Simulation summary

4H-CSi, complex formed by a Be-on-Si substitution and O in an interstitial position, energetically preferred configuration in each charge state / HSE06 (remark: not checked against measurements) / change in formation energy at a hydrostatic volume change of -1.5% (charge -2, Fermi level at the valence band top) 167 meV / change in formation energy at a hydrostatic volume change of +1.5% (charge -2, Fermi level at the valence band top) -168 meV / change in formation energy at -2% biaxial strain in the (001) plane (charge -2, Fermi level at the valence band top) -36 meV / change in formation energy at +2% biaxial strain in the (001) plane (charge -2, Fermi level at the valence band top) -378 meV / change in formation energy at -1% strain under uniaxial stress along [100] in the most favourable orientation (charge -2, Fermi level at the valence band top) -141 meV / change in formation energy at +1% strain under uniaxial stress along [100] in the most favourable orientation (charge -2, Fermi level at the valence band top) -125 meV